When the reaction HCl* + O* → OH* + Cl* on Si-terminated C49-TiSi2(021) (axes a < c < b) is calculated with optB88-vdW//rev-vdW-DF2 (remark: not checked against measurements), the energy of reaction with all species adsorbed separately is -1.16 eV.

We ran rev-vdW-DF2 on r2SCAN+rVV10 geometries on the reaction Si-O + H2O → Si-OH + H-O of one molecule with one Si-O bond in low-density a-SiO2 (at one 1.63 Å bond picked for a low transition state and for a low product, with the attacked Si bonded to 4 O, and the leaving O to 2 Si at an angle of 160° to the bond) (remark: the same calculation in r2SCAN+rVV10 missed its lab check on reaction energies; the glass is a bond-switching model) and found that its ΔE_r with respect to the isolated gas molecule and the empty glass host (exothermic if < 0) is -0.45 eV.

We ran RPBE//rev-vdW-DF2 on CH3CH* → CH3* + CH* on the Si-terminated TiSi(210) surface (b < c < a) (remark: not checked against measurements) and found that its energy of reaction with all species adsorbed separately is 0.63 eV.

When the reaction CCHCHO* → CCHCO* + H* on Co(0001) is calculated with RPBE//rev-vdW-DF2 (remark: not checked against measurements), the energy of reaction with all species adsorbed separately is 0.23 eV.